With r2SCAN, we obtain for the 197Au Mössbauer effect in trigonal intermetallic Sr₆Rh₂Au [P3̄1m] a QS(Au) of -0.12 mm/s, an EFG V_zz (Au) of -1.14 ×10²¹ V/m² and an electric field gradient asymmetry η at the gold nucleus of 0.00.

With r2SCAN, we obtain for the 193Ir Mössbauer effect in orthorhombic intermetallic Sc₅IrAu₂ [Pbam] a QS(Ir) of 6.81 mm/s, an EFG V_zz (Ir) of 38.4 ×10²¹ V/m² and an electric field gradient asymmetry η at the iridium nucleus of 0.98.

With r2SCAN, we obtain for the 193Ir Mössbauer effect in orthorhombic intermetallic LaIrZn₂Al [Imm2] a QS(Ir) of -1.94 mm/s, an EFG V_zz (Ir) of -11.7 ×10²¹ V/m² and an electric field gradient asymmetry η at the iridium nucleus of 0.65.

Calculations on the 193Ir Mössbauer effect in rhombohedral intermetallic Ba₂RhIr [R3m] with r2SCAN+rVV10 yield a QS(Ir) of 3.00 mm/s, an EFG V_zz (Ir) of 19.5 ×10²¹ V/m² and an electric field gradient asymmetry η at the iridium nucleus of 0.00.

With r2SCAN, we obtain for the 193Ir Mössbauer effect in tetragonal magnesium iridium indium boride (Mg₂Ir₄In₂B) [I4/mmm] a QS(Ir) of 3.98 mm/s, an EFG V_zz (Ir) of 24.3 ×10²¹ V/m² and an electric field gradient asymmetry η at the iridium nucleus of 0.62.

With r2SCAN, we obtain for the 197Au Mössbauer effect in tetragonal intermetallic Ag₄Au₄Bi [I4/mmm] a QS(Au) of -0.28 mm/s, an EFG V_zz (Au) of -2.63 ×10²¹ V/m² and an electric field gradient asymmetry η at the gold nucleus of 0.14.

With r2SCAN, we obtain for the 197Au Mössbauer effect in tetragonal intermetallic BaSr₂Au₄ [I4̄2d] a QS(Au) of -1.16 mm/s, an EFG V_zz (Au) of -10.5 ×10²¹ V/m² and an electric field gradient asymmetry η at the gold nucleus of 0.47.

With r2SCAN, we obtain for the 197Au Mössbauer effect in orthorhombic intermetallic TiNiAu₂ [Pmmn] a QS(Au) of -0.55 mm/s, an EFG V_zz (Au) of -4.86 ×10²¹ V/m² and an electric field gradient asymmetry η at the gold nucleus of 0.67.

With r2SCAN, we obtain for the 193Ir Mössbauer spectrum of Zr3RhIrIn3 [P-6] a QS(Ir) of 4.32 mm/s, an EFG V_zz (Ir) of 28.0 ×10²¹ V/m² and an electric field gradient asymmetry η at the iridium nucleus of 0.00.

With r2SCAN, we obtain for the 197Au Mössbauer effect in cubic lanthanum gold antimonide (LaAu₄Sb) [F4̄3m] a QS(Au) of -2.42 mm/s, an EFG V_zz (Au) of -22.8 ×10²¹ V/m² and an electric field gradient asymmetry η at the gold nucleus of 0.00.

With r2SCAN, we obtain for the 193Ir Mössbauer effect in tetragonal intermetallic NiRhIrPd [P4mm] a QS(Ir) of 0.31 mm/s, an EFG V_zz (Ir) of 2.02 ×10²¹ V/m² and an electric field gradient asymmetry η at the iridium nucleus of 0.00.

With r2SCAN, we obtain for the 197Au Mössbauer effect in tetragonal neodymium gold silicide (NdAu₂Si₂) [I4/mmm] a QS(Au) of -1.27 mm/s, an EFG V_zz (Au) of -11.9 ×10²¹ V/m² and an electric field gradient asymmetry η at the gold nucleus of 0.00.

With r2SCAN, we obtain for the 197Au Mössbauer spectrum of Ba2AuIn4Ge3 [P-4m2] a QS(Au) of -1.68 mm/s, an EFG V_zz (Au) of -15.8 ×10²¹ V/m² and an electric field gradient asymmetry η at the gold nucleus of 0.00.

With r2SCAN, we obtain for the 197Au Mössbauer effect in monoclinic intermetallic Sr₈Cu₂Au [C2/m] a QS(Au) of -0.21 mm/s, an EFG V_zz (Au) of -1.82 ×10²¹ V/m² and an electric field gradient asymmetry η at the gold nucleus of 0.86.

With r2SCAN, we obtain for the 193Ir Mössbauer effect in rhombohedral barium yttrium iridium oxide (Ba₃YIrO₆) [R3̄c] a QS(Ir) of 0.61 mm/s, an EFG V_zz (Ir) of 3.94 ×10²¹ V/m² and an electric field gradient asymmetry η at the iridium nucleus of 0.00.

With r2SCAN, we obtain for the 193Ir Mössbauer effect in orthorhombic Y₃RhIr₂Zn₂In [Amm2] a QS(Ir) of 3.69 mm/s, an EFG V_zz (Ir) of 23.9 ×10²¹ V/m² and an electric field gradient asymmetry η at the iridium nucleus of 0.03.

With r2SCAN, we obtain for the 193Ir Mössbauer effect in orthorhombic intermetallic WCrNiIr [Pmmm] a QS(Ir) of -1.79 mm/s, an EFG V_zz (Ir) of -11.6 ×10²¹ V/m² and an electric field gradient asymmetry η at the iridium nucleus of 0.03.

With r2SCAN, we obtain for the 193Ir Mössbauer effect in tetragonal intermetallic Hf₃MnIr₂ [P4/mmm] a QS(Ir) of -2.04 mm/s, an EFG V_zz (Ir) of -13.2 ×10²¹ V/m² and an electric field gradient asymmetry η at the iridium nucleus of 0.00.

Calculations on the 197Au Mössbauer spectrum of Sr2Au6Si [Fm-3m] with r2SCAN yield a QS(Au) of -1.88 mm/s, an EFG V_zz (Au) of -17.7 ×10²¹ V/m² and an electric field gradient asymmetry η at the gold nucleus of 0.00.

With r2SCAN, we obtain for the 193Ir Mössbauer spectrum of ZrTi2NiIr2Al3 [Amm2] a QS(Ir) of 5.29 mm/s, an EFG V_zz (Ir) of 34.2 ×10²¹ V/m² and an electric field gradient asymmetry η at the iridium nucleus of 0.11.

With r2SCAN, we obtain for the 197Au Mössbauer spectrum of Ca4AuIn3 [P4/mmm] a QS(Au) of -0.33 mm/s, an EFG V_zz (Au) of -3.10 ×10²¹ V/m² and an electric field gradient asymmetry η at the gold nucleus of 0.00.

With r2SCAN, we obtain for the 197Au Mössbauer effect in tetragonal intermetallic SrMgAu₂Zn [I4̄m2] a QS(Au) of -1.86 mm/s, an EFG V_zz (Au) of -16.5 ×10²¹ V/m² and an electric field gradient asymmetry η at the gold nucleus of 0.63.

With r2SCAN+rVV10, we obtain for the 197Au Mössbauer effect in tetragonal K₅AuPoO₂ [P4/mmm] a QS(Au) of -6.23 mm/s, an EFG V_zz (Au) of -58.7 ×10²¹ V/m² and an electric field gradient asymmetry η at the gold nucleus of 0.00.

Calculations on the 193Ir Mössbauer spectrum of LaRhIrAl5 [Imm2] with r2SCAN yield a QS(Ir) of 0.27 mm/s, an EFG V_zz (Ir) of 1.74 ×10²¹ V/m² and an electric field gradient asymmetry η at the iridium nucleus of 0.31.

With r2SCAN, we obtain for the 197Au Mössbauer effect in monoclinic lanthanum gold silicide (La₂AuSi₂) [C2/m] a QS(Au) of 3.65 mm/s, an EFG V_zz (Au) of 34.3 ×10²¹ V/m² and an electric field gradient asymmetry η at the gold nucleus of 0.14.

With r2SCAN, we obtain for the 197Au Mössbauer effect in tetragonal intermetallic Sc₂PdAu [P4/mmm] a QS(Au) of -0.33 mm/s, an EFG V_zz (Au) of -3.09 ×10²¹ V/m² and an electric field gradient asymmetry η at the gold nucleus of 0.00.

With r2SCAN, we obtain for the 193Ir Mössbauer spectrum of Ir2ZrIn [Pmmm] a QS(Ir) of 1.68 mm/s, an EFG V_zz (Ir) of 9.91 ×10²¹ V/m² and an electric field gradient asymmetry η at the iridium nucleus of 0.80.

Calculations on the 193Ir Mössbauer effect in orthorhombic Y₃MgRhIr₂Sn₂ [Amm2] with r2SCAN yield a QS(Ir) of 5.12 mm/s, an EFG V_zz (Ir) of 30.0 ×10²¹ V/m² and an electric field gradient asymmetry η at the iridium nucleus of 0.82.

With r2SCAN, we obtain for the 193Ir Mössbauer effect in monoclinic intermetallic Ba₃IrIn₃ [C2/m] a QS(Ir) of -3.11 mm/s, an EFG V_zz (Ir) of -20.1 ×10²¹ V/m² and an electric field gradient asymmetry η at the iridium nucleus of 0.07.

Calculations on the 197Au Mössbauer effect in monoclinic AuSbTe [P2₁/c] with r2SCAN+rVV10 yield a QS(Au) of 3.17 mm/s, an EFG V_zz (Au) of 29.0 ×10²¹ V/m² and an electric field gradient asymmetry η at the gold nucleus of 0.44.

Calculations on the 197Au Mössbauer spectrum of AuHg3Br [R-3m] with r2SCAN+rVV10 yield a QS(Au) of 2.40 mm/s, an EFG V_zz (Au) of 22.7 ×10²¹ V/m² and an electric field gradient asymmetry η at the gold nucleus of 0.00.

Calculations on the 197Au Mössbauer effect in trigonal intermetallic Ba₆PdPtAu [P3̄1c] with r2SCAN yield a QS(Au) of -0.14 mm/s, an EFG V_zz (Au) of -1.29 ×10²¹ V/m² and an electric field gradient asymmetry η at the gold nucleus of 0.00.